Computed values

1. substitutional Al at the N site in an amorphous HfO2 stack between TiN(001) electrodes, z = 2.6 Å from the electrode's outer plane, interface 1, 5 Ti coordination, 8.6×10¹³ cm⁻²: LAK (remark: one site in one model; the defect moves or rebonds away from this site; includes a wider rearrangement of the stack; not checked against measurements) formation energy at the electrode's Fermi level (against fcc Al and N2 molecules) 4.15 eV